optB86b-vdW predicts that a neutral vanadium vacancy (site 1 of 2) in RhV5Si2 in P-4m2 (32 atoms per supercell) has an electronic DOS in a window of about ±0.4 eV centered on the Fermi energy of 0.803 states/eV per atom.
PBEsol predicts that Pt replacing In in silver indium selenide (AgInSe2) in R-3m (1 of 7 replaced) has an electronic DOS in a window of about ±0.4 eV centered on the Fermi energy of 0.209 states/eV per atom.
HSE06 gives an isolated sheet of Mo3Ta3S5NSe6 (widely separated impurity pair) an electronic DOS in a window of about ±0.4 eV centered on the Fermi energy of 0.294 states/eV per atom.
PBEsol predicts that Al9Y2Ca in R-3m has an electronic DOS in a window of about ±0.4 eV centered on the Fermi energy of 0.461 states/eV per atom.
BEEF-vdW predicts that a neutral C interstitial in NbWCo6 in P-6m2 (24-atom cell) has an electronic DOS in a window of about ±0.4 eV centered on the Fermi energy of 0.765 states/eV per atom, a spin polarization around the Fermi energy of -10.72 %, a net spin magnetic moment per cell of 4.608 Bohr magnetons and a maximum site-projected spin moment of 0.381 Bohr magnetons.
PBEsol predicts that Ba4HfSnRu2O12 in R-3m has an electronic DOS in a window of about ±0.4 eV centered on the Fermi energy of 0.298 states/eV per atom, a spin polarization around the Fermi energy of -66.41 %, a maximum site-projected spin moment of 1.349 Bohr magnetons and a mixing enthalpy with respect to R-3m Ba4HfRu3O12 and R-3m Ba4HfSn3O12 of 54.26 meV per atom.
HSE06 gives a neutral H interstitial in GeS in Amm2 (24-atom cell) an electronic DOS in a window of about ±0.4 eV centered on the Fermi energy of 0.128 states/eV per atom.
HSE06 predicts that Cr substituting for Al in Zr3AlC2 MAX phase in P63/mmc (1 in 6) has an electronic DOS in a window of about ±0.4 eV centered on the Fermi energy of 0.264 states/eV per atom, a spin polarization around the Fermi energy of -7.07 %, a net spin magnetic moment per cell of 4.915 Bohr magnetons and a maximum site-projected spin moment of 4.409 Bohr magnetons.
OFR2 gives a neutral Ag vacancy (site 1 of 4) in Ag5Al3 in P-4m2 (32-atom cell) an electronic DOS in a window of about ±0.4 eV centered on the Fermi energy of 0.273 states/eV per atom.
r2SCAN gives NbTi4N4 in I4/m an electronic DOS in a window of about ±0.4 eV centered on the Fermi energy of 0.427 states/eV per atom.
r2SCAN gives Au replacing Fe in PdPtFe4 in F-43m (1 of 16 replaced) an electronic DOS in a window of about ±0.4 eV centered on the Fermi energy of 0.499 states/eV per atom, a spin polarization around the Fermi energy of -48.56 %, a net spin magnetic moment per cell of 45.01 Bohr magnetons and a maximum site-projected spin moment of 2.991 Bohr magnetons.
r2SCAN gives Fe replacing Ru in CoRu2Sc3 in C2/m (1 of 8 replaced) (remark: doubtful: the cells may be in different spin or electronic states, so their differences needn't come from the stated change) an electronic DOS in a window of about ±0.4 eV centered on the Fermi energy of 0.608 states/eV per atom and a net spin magnetic moment per cell of 4.143 Bohr magnetons.
r2SCAN+SOC gives Hf replacing Ti (next to 3 Al, 12 Mn and 1 Ti) in AlMn8Ti3 in P3m1 (1 of 9 replaced) an electronic DOS in a window of about ±0.4 eV centered on the Fermi energy of 1.054 states/eV per atom.
HSE06 gives a neutral Nb vacancy (site 7 of 7) in Nb13W3 in Amm2 (32-atom cell) an electronic DOS in a window of about ±0.4 eV centered on the Fermi energy of 0.925 states/eV per atom.
r2SCAN gives MoTa5N6 in P-6 an electronic DOS in a window of about ±0.4 eV centered on the Fermi energy of 0.283 states/eV per atom.
HSE06 gives Ga replacing Ge (next to 5 Ni and 4 Pt) in Ni3PtGe2 in P4mm (x_Ga = 12.5%) an electronic DOS in a window of about ±0.4 eV centered on the Fermi energy of 0.132 states/eV per atom.